Simulation summary

According to HSE06+D3, a sheet of SiAsS (P-1) (4 layers) (remark: doubtful: the cell may not be fully relaxed) has an electron affinity of 3.66 eV. According to r2SCAN+D3(BJ), an I-for-Te substitution (ITe) (site 2 of 4) in trigonal HfTiSe₂Te₂ (No. 156) (1 out of 12) has a lattice constant a of 3.765 Å, a lattice constant c of 25.80 Å, a mean distance from the doped site to its 3 nearest neighbours of 2.929 Å and a change in volume per atom of 0.709 %. According to r2SCAN, BaAs2 (Pc) has a calculated widest gap near the Fermi level of 0.583 eV and a calculated gap between filled and empty levels of 0.583 eV. At the HSE12s+SOC level, the (010) surface of Cu2HgSiS3Se (Cm) (11.6 Å film) shows an ionization energy of 6.54 eV.